Simulation summary

## Ti2RhAl (space group P4/mmm)
PBEsol results
mean density of states in a window of roughly ±0.2 eV centred on EF: 1.101 states/eV per atom
average Fermi velocity: 2.828 10⁵ m/s

## B2 MnNi (space group Pm-3m), at 1.5 GPa
PBEsol results
mean density of states in a window of roughly ±0.2 eV centred on EF: 0.775 states/eV per atom
average Fermi velocity: 3.458 10⁵ m/s
DOS spin polarization near EF: -63.49 %
largest on-site spin moment: 3.321 Bohr magnetons